{"formula": "rhombohedral K3GdBr3Cl3", "sg": "R3", "xc": "r²SCAN+rVV10 shifted to the HSE06 gap", "refractive index at 589 nm (across c)": 1.61, "refractive index at 589 nm (along c)": 1.60}
{"formula": "triclinic C25H32N2O7", "sg": "P1", "xc": "r²SCAN+rVV10 shifted to the HSE06 gap", "refractive index at 589 nm (at 48° from b)": 1.62, "refractive index at 589 nm (at 49° from b)": 1.64, "refractive index at 589 nm (at 23° from c)": 1.71}
{"formula": "monoclinic BiAuS2", "sg": "Pm", "xc": "r²SCAN+rVV10 shifted to the HSE06 gap", "refractive index at 589 nm (at 37° from a)": 3.79, "refractive index at 589 nm (along b)": 4.15, "refractive index at 589 nm (at 49° from c)": 4.34}
{"formula": "trigonal InGeO3", "sg": "P-31m", "xc": "r²SCAN shifted to the HSE06 gap", "refractive index at 589 nm (across c)": 1.92, "refractive index at 589 nm (along c)": 2.03}